Task: estimate the r2SCAN+rVV10 result for Y2PdSi (Amm2).
Answer: formation energy -0.92 eV/atom

Task: estimate the EAM (force field) result for Co3PtNi2 (P3m1) (remark: without LO-TO splitting).
Answer: highest zone-center phonon frequency 306 cm-1

Task: estimate the SevenNet-l3i5 (machine-learned potential) result for InGa3SbAs3 (Amm2) (at 0.5 GPa).
Answer: lowest optical phonon at the zone centre (negative if imaginary) 51.48 cm⁻¹

Task: estimate the PBEsol0 result for ordered Sn0.125Ge0.75Si0.125 (P3m1) (pressure: 1.5 GPa).
Answer: computed band gap 0.00 eV

Q: What does PET-OMat-S+D3(BJ) (machine-learned potential) give for Rb2SnGeSbBi (Cm)?
A: The transverse speed of sound in a polycrystal is 1.577 km/s and the elastic Debye temperature is 156.9 K.

Task: estimate the PBEsol+D3 result for alpha-NaS (P-62m) (remark: doubtful: it includes the strain energy of another functional's geometry).
Answer: formation energy -0.94 eV/atom
In experiments on it, the formation enthalpy is -94.9 kcal/mol for Na2S2 (298 K).

Q: What does HSE06+D3(BJ) give for Sn2TeS6 (P-31m)?
A: The volume is 22.3 Å³/atom.

Q: What does GAM give for ordered InSe0.5S0.5 (R3m) (remark: doubtful: it relaxed to a cell whose proportions differ from the given one's by over 8%)?
A: The volume is 29.4 Å³/atom.

Task: estimate the r2SCAN+D3(BJ)-ATM result for Sr2LaNbO6 (Fm-3m).
Answer: lowest optical phonon at the zone centre (negative if imaginary) -211.7 cm⁻¹, mean electronic relative permittivity 4.233, long-wavelength refractive index (mean over directions) 2.058 and birefringence (extraordinary less ordinary index) 0.000

Task: estimate the r2SCAN+SOC result for Ga5N2P2As (R3m).
Answer: volume 17.0 Å³/atom

Q: What does SevenNet-l3i5 (machine-learned potential) give for Hf2GaC (R-3m) (-1.5% uniaxial deformation along [11-20])?
A: The volume is 16.4 Å³/atom.

Task: estimate the HSEsol result for ScZrZn2 (Amm2).
Answer: computed band gap 0.00 eV